Calculated properties

* Mg3Se2S (#9): HSE06 HSE06 Fermi surface complexity factor for electrons 1, effective mass m* of electrons along the axis of smallest mass from the HSE06 hybrid functional 0.23 mₑ, largest principal electron effective mass (HSE06) 0.23 mₑ, minimum vertical separation between the two lowest conduction bands near the CBM (HSE06) 1.58 eV, assured electron complexity factor (HSE06) 1, assured electron density-of-states effective mass (HSE06) 0.23 mₑ
* Pb2O3 (P21/c): HSE06 HSE06 Fermi surface complexity factor for electrons 2.5, effective mass m* of electrons along the axis of smallest mass from the HSE06 hybrid functional 0.58 mₑ, largest principal electron effective mass (HSE06) 5.25 mₑ, minimum vertical separation between the two lowest conduction bands near the CBM (HSE06) 0.87 eV, assured electron complexity factor (HSE06) 2.5, assured electron density-of-states effective mass (HSE06) 2.27 mₑ
* Zn8TeSe7 (#216): HSE06 HSE06 Fermi surface complexity factor for electrons 0.9, effective mass m* of electrons along the axis of smallest mass from the HSE06 hybrid functional 0.14 mₑ, largest principal electron effective mass (HSE06) 0.14 mₑ, minimum vertical separation between the two lowest conduction bands near the CBM (HSE06) 1.05 eV, assured electron complexity factor (HSE06) 0.9, assured electron density-of-states effective mass (HSE06) 0.14 mₑ